Computed values

Calculations on hexagonal CsZnAs [P63/mmc] (element: Cs) with PBEsol, harmonic yield a one-dimensional root mean square displacement of cesium atoms at 298 K (PBEsol) of 0.152 Å.